r²SCAN with HSE06 band edges gives Co on Mg's site in MgMoN2 [P63/mmc] a zero-phonon line for hole capture in charge state -1 of 0.65 eV, an E_rel (h⁺ capture at q = -1) of 0.10 eV, an emission peak energy for radiative hole capture in charge state -1 of 0.55 eV and a PL FWHM (300 K, hole capture, initial charge -1) of 0.17 eV.
r²SCAN+U predicts that the O8SrTi4 (100) surface [P-1, #2] (terminated by 2 O over SrTi2, from the bulk band edges) has an electron affinity of 3.08 eV.
r²SCAN+rVV10 gives Ti3IrS8 [R-3m] a vertical distance between the top and bottom atoms of a layer of 2.89 Å, a relaxation strain of the exfoliated layer of 0.0 %, an interlayer d-spacing of the bulk of 6.00 Å and a closest interlayer contact distance of 3.65 Å.
hybrid DFT (HSE06) gives the Cs3NaPt2(CN)8·3H2O (11-1) surface [C2/c, #15] (terminated by H over N2H, from the bulk band edges) an electron affinity of 3.61 eV.